{"compound": "monoclinic Zr3GeO8", "space_group": "#12", "method": "PBEsol", "incompressibility [GPa]": 209}
{"compound": "Ge6S2Se3Te", "space_group": "P2/m", "method": "PBEsol", "incompressibility [GPa]": 65}
{"compound": "tetragonal HfZnGa2", "space_group": "#123", "method": "HSE06", "incompressibility [GPa]": 110}
{"compound": "monoclinic InB3P2As2", "space_group": "#8", "method": "PET-OMAD-S (machine-learned potential)", "incompressibility [GPa]": 112}
{"compound": "hexagonal CuZnIn2", "space_group": "#194", "method": "PBEsol", "incompressibility [GPa]": 58}
{"compound": "MgZn5CdO7", "space_group": "Cm", "method": "MACE-MPA-0 (machine-learned potential)", "incompressibility [GPa]": 117}
{"compound": "orthorhombic InAl3P3Sb", "space_group": "#25", "method": "SG4", "incompressibility [GPa]": 73}
{"compound": "monoclinic PdSnSe4", "space_group": "#12", "method": "rVV10", "incompressibility [GPa]": 46}
{"compound": "trigonal KAgZrF6", "space_group": "#149", "method": "HSE12+SOC", "incompressibility [GPa]": 21}
{"compound": "rhombohedral AsCrF6", "space_group": "#148", "method": "PBEsol", "incompressibility [GPa]": 22}
{"compound": "rhombohedral Cd3HgSeTe3", "space_group": "#160", "method": "PET-OMAD-S (machine-learned potential)", "incompressibility [GPa]": 42}
{"compound": "cubic Mo6RuAg", "space_group": "#200", "method": "PBEsol", "incompressibility [GPa]": 263}
{"compound": "monoclinic Ti2Ag3", "space_group": "#12", "method": "EAM (force field)", "incompressibility [GPa]": 111}
{"compound": "monoclinic Mo2PtS6", "space_group": "#12", "method": "r2SCAN+rVV10", "incompressibility [GPa]": 53}
{"compound": "Ag2AuCu5", "space_group": "Cmmm", "method": "PBEsol", "incompressibility [GPa]": 154}
{"compound": "tetragonal CsK2OCl", "space_group": "#127", "method": "SevenNet-l3i5 (machine-learned potential)", "incompressibility [GPa]": 16}
{"compound": "trigonal RbCu3SSe", "space_group": "#156", "method": "PET-OMAD-S (machine-learned potential)", "incompressibility [GPa]": 17}
{"compound": "orthorhombic MgZrTiO5", "space_group": "#36", "method": "SevenNet-0+D3(BJ) (machine-learned potential)", "incompressibility [GPa]": 150}
{"compound": "monoclinic Ag2HgSnS2TeSe", "space_group": "#8", "method": "PBEsol", "incompressibility [GPa]": 52}
{"compound": "SbGa3NAs3", "space_group": "Pm", "method": "MACE-MPA-0 (machine-learned potential)", "remark": "doubtful: it relaxed to a cell whose proportions differ from the given one's by over 8%", "incompressibility [GPa]": 51}
{"compound": "orthorhombic GaNbO4", "space_group": "#30", "method": "PBEsol", "incompressibility [GPa]": 189}
{"compound": "orthorhombic CdMg3TeSSe2", "space_group": "#38", "method": "SevenNet-0 (machine-learned potential)", "incompressibility [GPa]": 42}
{"compound": "MoRh2Al3", "space_group": "P4/mmm", "method": "HSE06", "incompressibility [GPa]": 205}
{"compound": "monoclinic Sr2CuIn3", "space_group": "#8", "method": "PBEsol", "incompressibility [GPa]": 44}